Computed values

| compound | symmetry | functional | remark | enthalpy of mixing ΔH_mix from the Pm end members Ni4GeSi3 and Pt4GeSi3 [meV per atom] |
|---|---|---|---|---|
| monoclinic NiPt3GeSi3 | Pm, No. 6 | PBEsol | doubtful: it includes the strain energy of another functional's geometry | 2.884 |